Calculated properties

GFN1-xTB (tight binding) run on Ga2AlBAs4 (P3m1), -1.5% uniaxial strain along [1-100] finished: E_strained − E_unstrained = 1.334 meV per atom, uniaxial stress (+ tensile, − compressive) = -1.363 GPa
PET-OMat-S+D3(BJ) (machine-learned potential) run on ordered W0.5Mo0.5S1.5Te0.5 (P3m1), under biaxial strain of +3% in the (0001) plane, other dimensions fixed finished: E_strained − E_unstrained = 25.07 meV per atom, half-trace of the in-plane stress tensor (compression negative) = 6.694 GPa
DFT (PBEsol) run on rhombohedral Sb (R-3m), +1% uniaxial strain along [11-20] finished: E_strained − E_unstrained = 0.542 meV per atom, uniaxial stress (+ tensile, − compressive) = 0.602 GPa
PET-OMat-S (machine-learned potential) run on SiO2 (P6222), -0.75% uniaxial strain along [1-100] finished: E_strained − E_unstrained = 0.297 meV per atom, uniaxial stress (+ tensile, − compressive) = -0.916 GPa
MACE-MPA-0 (machine-learned potential) run on CdLu2S4 (Fd-3m), -1.6% (001) biaxial strain finished: E_strained − E_unstrained = 2.844 meV per atom, half-trace of the in-plane stress tensor (compression negative) = -1.141 GPa
DFT (PBEsol) run on spinel zinc gallate (Fd-3m), +2.4% [111] uniaxial strain finished: E_strained − E_unstrained = 4.983 meV per atom, uniaxial stress (+ tensile, − compressive) = 6.646 GPa
PET-MAD-S 1.6 (machine-learned potential) run on Si2CGe (Pmm2), +6.75% shear strain between [100] and [001] finished: E_strained − E_unstrained = 23.14 meV per atom, stress in shear = 7.015 GPa
CHGNet 0.3.0 (machine-learned potential) run on VGe3 (Pm-3n), +0.75% [111] uniaxial strain finished: E_strained − E_unstrained = -21.91 meV per atom, uniaxial stress (+ tensile, − compressive) = -8.420 GPa
DFT (PBEsol) run on tungsten disulphide, nanosheet, ε_biax = -2% in plane finished: E_strained − E_unstrained = 14.37 meV per atom, average in-plane stress σ_2D (+ tensile, − compressive) = -4.193 N/m
DFT-LDA run on AlTlSb2 (P-4m2), +4.5% shear deformation between [100] and [001] finished: E_strained − E_unstrained = 5.628 meV per atom, stress in shear = 1.252 GPa
GFN1-xTB (tight binding) run on ordered Si0.5Ge0.5 (P-6m2), +1.6% (0001) biaxial strain finished: E_strained − E_unstrained = 5.751 meV per atom, half-trace of the in-plane stress tensor (compression negative) = 2.420 GPa
SevenNet-l3i5 (machine-learned potential) run on ordered Ge0.5Si0.5O2 (C2), +4.5% (001) biaxial strain finished: E_strained − E_unstrained = 13.87 meV per atom, half-trace of the in-plane stress tensor (compression negative) = 3.009 GPa
r²SCAN+D3(BJ) run on BiCuSeCl2 (Cmcm), +2.4% (001) biaxial strain finished: E_strained − E_unstrained = 3.868 meV per atom, half-trace of the in-plane stress tensor (compression negative) = 1.226 GPa
DFT (PBE) run on NbBiPb2O6 (Amm2), [001] axis strained by +2%, remaining dimensions unchanged finished: E_strained − E_unstrained = 0.071 meV per atom, uniaxial stress (+ tensile, − compressive) = 0.398 GPa
DFT (PBE) run on HfCaRb2Se4 (C2/m), +2.4% [100] uniaxial strain finished: E_strained − E_unstrained = 2.691 meV per atom, uniaxial stress (+ tensile, − compressive) = 1.256 GPa
PET-OMAD-S+D3(BJ) (machine-learned potential) run on AlGa5Sb6 (P3m1), -1.5% (11-20) biaxial strain finished: E_strained − E_unstrained = 4.006 meV per atom, half-trace of the in-plane stress tensor (compression negative) = -1.572 GPa
PET-OMat-S+D3(BJ) (machine-learned potential) run on Sr2CP2Cl2 (C2/m), -2% (001) biaxial strain finished: E_strained − E_unstrained = 2.190 meV per atom, half-trace of the in-plane stress tensor (compression negative) = -0.679 GPa
PET-OMat-S (machine-learned potential) run on cesium hexaiodostannate (Fm-3m), -1% [111] uniaxial strain finished: E_strained − E_unstrained = 0.156 meV per atom, uniaxial stress (+ tensile, − compressive) = -0.108 GPa
PET-OMAD-S (machine-learned potential) run on ordered Sn0.25Ge0.625Si0.125 (Pm), +4.5% [100] uniaxial strain finished: E_strained − E_unstrained = 12.07 meV per atom, uniaxial stress (+ tensile, − compressive) = 3.409 GPa
DFT (PBEsol) run on scheelite-type thorium germanate, -1.5% (001) biaxial strain finished: E_strained − E_unstrained = 5.545 meV per atom, half-trace of the in-plane stress tensor (compression negative) = -4.743 GPa
DFT-LDA run on ordered W0.5Mo0.5STe (P-6m2), +0.5% [0001] uniaxial strain finished: E_strained − E_unstrained = 0.053 meV per atom, uniaxial stress (+ tensile, − compressive) = 0.268 GPa
MACE-MPA-0 (machine-learned potential) run on ordered Mg0.5Cd0.25Hg0.25Te (Cm), +1.5% (001) biaxial strain finished: E_strained − E_unstrained = 2.276 meV per atom, half-trace of the in-plane stress tensor (compression negative) = 0.681 GPa
PET-OMAD-S (machine-learned potential) run on ordered In0.5Sc0.5N (Pna2_1), -2.4% [100] uniaxial strain finished: E_strained − E_unstrained = 2.940 meV per atom, uniaxial stress (+ tensile, − compressive) = -2.690 GPa
CHGNet 0.3.0 (machine-learned potential) run on ZnFeSSe (Cm), +0.8% (001) biaxial strain (remark: doubtful) finished: E_strained − E_unstrained = 0.253 meV per atom, half-trace of the in-plane stress tensor (compression negative) = 0.227 GPa
r²SCAN+rVV10 run on zirconium silicon telluride (P4/nmm), +1% (100) biaxial strain finished: E_strained − E_unstrained = 1.785 meV per atom, half-trace of the in-plane stress tensor (compression negative) = 1.272 GPa
rVV10 run on ordered GaTe0.25Se0.25S0.5 (P3m1), under biaxial strain of +1.5% in the (0001) plane, other dimensions fixed finished: E_strained − E_unstrained = 3.740 meV per atom, half-trace of the in-plane stress tensor (compression negative) = 1.517 GPa
MACE-MPA-0 (machine-learned potential) run on IrRhO4 (Pmn2_1), +1.5% [100] uniaxial strain finished: E_strained − E_unstrained = 2.643 meV per atom, uniaxial stress (+ tensile, − compressive) = 5.159 GPa
PET-OMat-S (machine-learned potential) run on MoP (P-6m2), +1.2% biaxial strain in the (0001) plane finished: E_strained − E_unstrained = 4.366 meV per atom, half-trace of the in-plane stress tensor (compression negative) = 4.051 GPa
PET-MAD-S 1.6 (machine-learned potential) run on Na3LiNb4O12 (C2), +1.5% biaxial strain in the (001) plane finished: E_strained − E_unstrained = 4.575 meV per atom, half-trace of the in-plane stress tensor (compression negative) = 3.616 GPa
r2SCAN meta-GGA run on BaSrTiPbO6 (Pmm2), +2.4% biaxial strain in the (001) plane, other dimensions held finished: E_strained − E_unstrained = 16.13 meV per atom, half-trace of the in-plane stress tensor (compression negative) = 7.143 GPa
PET-MAD-S 1.6 (machine-learned potential) run on WTeMo2O12 (Cm), -1.5% (001) biaxial strain finished: E_strained − E_unstrained = 7.685 meV per atom, half-trace of the in-plane stress tensor (compression negative) = -6.110 GPa
DFT-LDA run on TeSe3 (P4/mmm), +0.8% uniaxial strain along [001] (remark: doubtful) finished: E_strained − E_unstrained = 0.366 meV per atom